Calculated properties

compound  case  functional  remark  ⁶⁷Zn quadrupolar coupling constant C_Q [MHz]
amorphous InGaZnO4 of low density (4.75 g/cm³)  Zn atom (bonded to 4 O; to 3 O without the defect; 2.43 Å from the defect) at interstitial H (charge +1; as a hydroxyl; nearest metals Zn at 2.4 Å, In at 2.5 Å, Zn at 2.6 Å, Ga at 3.3 Å and Ga at 3.7 Å)  LAK on r2SCAN geometries  such values missed their lab check; a learned potential made the glass; the sign means little, as η is near 1  -24.5